free-standing monolayer h-BN with a four-atom hole (one N and its three neighbours) whose 6 rim atoms each carry one H, plus one adsorbed Re atom, transition-state structure for through-plane migration across the sheet / r²SCAN+rVV10 / vertical distance from the sheet midplane: 1.27 Å / QB(Re): 0.17 e / m_Hirshfeld(Re): 2.75 Bohr magnetons / total magnetic moment: 3 Bohr magnetons / d_min(Re–N): 2.10 Å / d_min(Re–B): 2.23 Å
single Cl atom with free-standing divacancy-containing graphene, at the point of landing / r²SCAN+rVV10 / distance d from the membrane midplane: 2.08 Å / Bader effective charge of Cl: -0.26 e / site-projected magnetic moment of Cl inside its PAW sphere: 0.00 Bohr magnetons / closest Cl···C contact distance between guest and sheet: 1.88 Å / largest shift in position of a sheet atom: 0.39 Å
one Nb atom on free-standing monolayer 1T-SnS2 with two S vacancies, one in each face and as close as they can be, where it lands / r²SCAN+rVV10 (remark: this method missed its lab check) / vertical distance from the sheet midplane: 1.36 Å
one Sr atom on suspended single-layer 1H-MoTe2 containing one Mo vacancy, at the site where it adsorbs / r²SCAN+rVV10 (remark: this method missed its lab check) / vertical distance from the sheet midplane: 3.84 Å
one Br atom on free-standing monolayer 1H-WSe2 with two Se vacancies, one in each face and as close as they can be, at the transition state for passing through / r²SCAN+rVV10 (remark: bonds of the sheet break open; new bonds form within the sheet; an electronic state is unsure) / distance d from the membrane midplane: 0.01 Å / Bader effective charge of Br: -0.55 e / site-projected magnetic moment of Br inside its PAW sphere: 0.01 Bohr magnetons / closest Br···W contact distance between guest and sheet: 2.48 Å / largest shift in position of a sheet atom: 1.70 Å / deformation energy E_def of the sheet: 3.92 eV
one calcium atom on free-standing monolayer 1H-WSe2 with a vacancy of one tungsten and all its six selenium neighbours, transition-state structure for through-plane migration across the sheet / r²SCAN+rVV10 / vertical distance from the sheet midplane: 0.00 Å / QB(Ca): 1.40 e / m_Hirshfeld(Ca): 0.00 Bohr magnetons / total magnetic moment: 0.0 Bohr magnetons / d_min(Ca–W): 3.25 Å / sheet deformation energy: 0.18 eV